Calculations on a Si dopant on a Hf site in ordered Hf0.5Zr0.5O2 (Pc) (polar orthorhombic phase, Hf and Zr in alternate (001) planes, charge 0) with r2SCAN (remark: such values missed their lab check) yield an initial-state O 1s core-level binding energy shift relative to the pristine crystal for an atom 1.6 Å from the defect center of 0.71 eV, an initial-state E_B(defective) − E_B(pristine) for O 1s, averaged over 2 atoms 1.7 Å from the defect center of 0.83 eV, an initial-state O 1s core-level binding energy shift relative to the pristine crystal for an atom 2.4 Å from the defect center of 1.14 eV, an initial-state O 1s BE shift vs. pristine bulk (one atom at 2.7 Å from the defect center, lower-valued of 2 distinct environments there) of -0.60 eV, an O 1s BE(defective) − BE(pristine), initial state only, 2-atom mean for the higher-valued of 2 kinds of site at 2.7 Å from the defect centre of -0.47 eV and an initial-state O 1s core-level binding energy shift relative to the pristine crystal for an atom 3.0 Å from the defect center of -0.71 eV.
Calculations on a vacancy–B defect pair (V_O–B_Si) in α-quartz silicon dioxide (P3221) (charge +1) with r2SCAN (remark: such values missed their lab check; an unsure alignment) yield an initial-state O 1s core-level binding energy shift relative to the pristine crystal for an atom 2.3 Å from the defect center of 1.24 eV, an initial-state Si 2p core-level binding energy shift relative to the pristine crystal for an atom 2.3 Å from the defect center of 1.81 eV, an initial-state E_B(defective) − E_B(pristine) for O 1s, averaged over 2 atoms 2.5 Å from the defect center of 1.35 eV, an initial-state O 1s core-level binding energy shift relative to the pristine crystal for an atom 2.7 Å from the defect center of 0.51 eV, an initial-state O 1s core-level binding energy shift relative to the pristine crystal for an atom 2.9 Å from the defect center of 0.59 eV and an initial-state Si 2p core-level binding energy shift relative to the pristine crystal for an atom 3.3 Å from the defect center of 0.80 eV.
Calculations on interstitial O in monoclinic HfO2 (P21/c) (charge 0, on the O site with 3 Hf at 2.04 to 2.14 Å) with r2SCAN (remark: such values missed their lab check) yield an initial-state O 1s core-level binding energy shift relative to the pristine crystal for an atom 2.8 Å from the defect center of 0.02 eV, an initial-state O 1s core-level binding energy shift relative to the pristine crystal for an atom 2.9 Å from the defect center of -0.02 eV, an initial-state O 1s core-level binding energy shift relative to the pristine crystal for an atom 3.1 Å from the defect center of 0.06 eV, an initial-state O 1s core-level binding energy shift relative to the pristine crystal for an atom 3.6 Å from the defect center of -0.10 eV and an initial-state O 1s core-level binding energy shift relative to the pristine crystal for an atom 4.3 Å from the defect center of 0.13 eV.
Calculations on an O–Al defect pair (O_i–Al_Ga) in IGZO (InGaZnO4) (P2/m) (Ga and Zn ordered in rows, charge 0, on the O site with 1 Ga at 1.94 Å and 3 In at 2.21 to 2.23 Å) with r2SCAN (remark: such values missed their lab check) yield an initial-state O 1s core-level binding energy shift relative to the pristine crystal for an atom 3.9 Å from the defect center of 0.16 eV, an initial-state E_B(defective) − E_B(pristine) for O 1s, averaged over 2 atoms 4.2 Å from the defect center of -0.20 eV and an initial-state O 1s core-level binding energy shift relative to the pristine crystal for an atom 4.4 Å from the defect center of -0.17 eV.
With r2SCAN, we obtain for a N–In defect pair (N_O–In_Zn) in zinc(II) oxide (ZnO) (charge 0) (remark: such values missed their lab check) an initial-state E_B(defective) − E_B(pristine) for O 1s, averaged over 3 atoms 2.6 Å from the defect center of 0.31 eV, an initial-state E_B(defective) − E_B(pristine) for O 1s, averaged over 4 atoms 3.4 Å from the defect center of -0.07 eV, an initial-state E_B(defective) − E_B(pristine) for O 1s, averaged over 3 atoms 4.0 Å from the defect center of -0.14 eV and an initial-state O 1s core-level binding energy shift relative to the pristine crystal for an atom 4.3 Å from the defect center of 0.16 eV.
With r2SCAN, we obtain for an interstitial H atom in α-aluminum oxide (R-3c) (charge +1) (remark: such values missed their lab check) an initial-state O 1s core-level binding-energy shift relative to the perfect crystal (single atom 2.6 Å from the defect center, highest value among 3 inequivalent sites at that distance) of 0.60 eV, an initial-state O 1s core-level binding energy shift relative to the pristine crystal for an atom 2.9 Å from the defect center of 0.33 eV, an initial-state O 1s BE shift vs. pristine bulk (one atom at 3.2 Å from the defect center, lower-valued of 2 distinct environments there) of 0.50 eV, an initial-state ΔE_B(O 1s) w.r.t. perfect crystal (one atom at r = 3.2 Å from defect center, higher-valued of 2 site types at this r) of 0.63 eV and an initial-state O 1s core-level binding energy shift relative to the pristine crystal for an atom 3.7 Å from the defect center of 0.52 eV.
Calculations on a vanadium dopant on a Zr site in monoclinic zirconium dioxide (charge +1) with r2SCAN (remark: such values missed their lab check) yield an initial-state O 1s core-level binding energy shift relative to the pristine crystal for an atom 1.7 Å from the defect center of 1.55 eV, an initial-state O 1s core-level binding energy shift relative to the pristine crystal for an atom 1.8 Å from the defect center of 1.20 eV, an initial-state O 1s core-level binding energy shift relative to the pristine crystal for an atom 1.9 Å from the defect center of 0.64 eV, an initial-state O 1s BE shift vs. pristine bulk (one atom at 2.0 Å from the defect center, lower-valued of 2 distinct environments there) of 0.31 eV, an initial-state ΔE_B(O 1s) w.r.t. perfect crystal (one atom at r = 2.0 Å from defect center, higher-valued of 2 site types at this r) of 0.63 eV and an initial-state O 1s core-level binding energy shift relative to the pristine crystal for an atom 2.3 Å from the defect center of -0.03 eV.
With r2SCAN, we obtain for an interstitial H atom in bixbyite indium(III) oxide (Ia-3) (charge +1) (remark: such values missed their lab check) an initial-state O 1s BE shift vs. pristine bulk (one atom at 3.6 Å from the defect center, lower-valued of 2 distinct environments there) of 0.39 eV, an initial-state ΔE_B(O 1s) w.r.t. perfect crystal (one atom at r = 3.6 Å from defect center, higher-valued of 2 site types at this r) of 0.65 eV and an initial-state E_B(defective) − E_B(pristine) for O 1s, averaged over 2 atoms 3.8 Å from the defect center of 0.57 eV.
With r2SCAN, we obtain for a Sc dopant on a Ga site in monoclinic gallium(III) oxide (charge 0, on the Ga site with 6 O at 1.94 to 2.07 Å) (remark: such values missed their lab check) an initial-state E_B(defective) − E_B(pristine) for O 1s, averaged over 3 atoms 2.0 Å from the defect center of -0.18 eV, an initial-state O 1s core-level binding energy shift relative to the pristine crystal for an atom 2.1 Å from the defect center of -0.23 eV, an initial-state E_B(defective) − E_B(pristine) for O 1s, averaged over 2 atoms 2.2 Å from the defect center of -0.18 eV, an initial-state O 1s core-level binding energy shift relative to the pristine crystal for an atom 3.3 Å from the defect center of 0.10 eV and an initial-state O 1s core-level binding energy shift relative to the pristine crystal for an atom 3.5 Å from the defect center of 0.04 eV.